Formula, Space group, System, Method, Remark, Result
Ba3Pd7In2, No. 12, "(100) face, 4.7 Å slab", GGA-PBEsol, -, density of states N(E) averaged over approximately EF ± 0.2 eV 0.436 states/eV per atom
RuPtNi2, No. 119, -, r²SCAN, -, density of states N(E) averaged over approximately EF ± 0.2 eV 1.282 states/eV per atom; ⟨vF⟩ 2.714 10⁵ m/s
NbMoAl6, No. 12, "(010) face, 5.8 Å slab", r²SCAN, -, density of states N(E) averaged over approximately EF ± 0.2 eV 0.323 states/eV per atom; maximum spin magnetic moment on a single atom 0.000 Bohr magnetons
In8PAs6Sb, Cm, -, PBE0, doubtful, calculated largest energy gap near the Fermi level 0.753 eV; calculated HOMO-LUMO energy gap ΔEHL 0.753 eV
Sr3AsBi, Pmmn, -, GGA-PBEsol, -, transverse sound velocity vt of the polycrystalline aggregate 1.980 km s⁻¹; elastic Debye temperature θD 199.7 K
Sr2In3Bi2, No. 12, "(100) face, 16.8 Å slab", r²SCAN, -, density of states N(E) averaged over approximately EF ± 0.2 eV 0.396 states/eV per atom
ScInTe2, R-3m, -, r²SCAN, -, density of states N(E) averaged over approximately EF ± 0.2 eV 0.211 states/eV per atom; ⟨vF⟩ 2.449 10⁵ m/s; modulus of rigidity (Hill average) 22.87 GPa; Young's modulus E in the Hill approximation 56.08 GPa; C11 66.13 GPa; C12 17.64 GPa
HfVAl2, No. 123, "neutral missing vanadium atom, 32-atom simulation cell, with respect to the elemental phases", SG4, -, formation energy 1.03 eV
Cu5Zn2Al, No. 139, -, GGA-PBEsol, -, ΔEf -0.15 eV/atom
Ti8Al2CN5, No. 164, "O-on-N substitution (site 3 of 3), dopant: O, 5%", PBEsol+DMFT, -, max. long-lived d moment (PM state) 0.114 Bohr magnetons; largest instantaneous d-shell moment m_inst 1.537 Bohr magnetons
Mo3Ir, Pm-3n, "Ta substituting for Mo, 16.7% Ta", DFT-LDA, -, density of states N(E) averaged over approximately EF ± 0.4 eV 1.066 states/eV per atom
BaMnCoP2, I-4m2, -, MACE-MPA-0 (machine-learned potential), -, C44 47.90 GPa; VRH Poisson's ratio 0.264; polycrystalline longitudinal elastic wave velocity vl 5.048 km s⁻¹; transverse sound velocity vt of the polycrystalline aggregate 2.858 km s⁻¹; elastic Debye temperature θD 359.3 K
CaPdPtGe2, Cmme, "As substituting for Ge (5-fold site), 1 in 12", GGA-PBEsol, -, substitutional energy -0.13 eV
VAl5, No. 182, "(10-10) face, 8.4 Å slab", r²SCAN, -, density of states N(E) averaged over approximately EF ± 0.2 eV 0.481 states/eV per atom; spin polarisation near the Fermi level -7.60 %; maximum spin magnetic moment on a single atom 2.530 Bohr magnetons
GaAlS3, Pnma, -, optB86b-vdW, -, calculated largest energy gap near the Fermi level 2.747 eV; calculated HOMO-LUMO energy gap ΔEHL 2.747 eV
Mg3Y3IrPt2, No. 157, "neutral Mg-on-Y antisite defect, 27-atom simulation cell", r²SCAN, -, average displacement of first-nearest-neighbor atoms away from the defect site -0.029 angstrom; maximum atomic displacement in the host lattice 0.111 angstrom
YSi3, No. 139, "Hf-on-Y substitution (site 1 of 2), dopant: Hf, 25%", HSE, -, density of states N(E) averaged over approximately EF ± 0.4 eV 0.353 states/eV per atom
Bi2Si2O7, No. 12, "(110) face, 5.6 Å slab", r²SCAN+D3(BJ)-ATM, -, γ_surf 0.83 J/m^2
TiNiCu2, No. 129, "(100) face, 9.2 Å slab", r²SCAN, -, vacuum work function 4.07 eV
Sr2Pd2CuGe3, Pm, -, r²SCAN, doubtful: a label or description may not fit the structure that was computed, unit-cell edge length a 4.496 angstrom; unit-cell parameter b 4.356 angstrom
Mo5S7SeTe2, Cm, -, HSE06+D3(BJ), doubtful: it includes the strain energy of another functional's geometry, ΔEf -0.86 eV/atom
BiAlTe3, No. 11, "(010) face, 8.3 Å slab", HSE, doubtful: it includes the strain energy of another functional's geometry, γ_surf 0.18 J/m^2
Sr3CaS4, P4/mmm, "N substituting for S (next to 6 Sr), 1 in 16", DD-r²SCANH, doubtful, calculated largest energy gap near the Fermi level 3.084 eV
CoCu8, No. 139, "(001) face, 3.6 Å slab", r²SCAN, -, net spin moment 0.23 μB per atom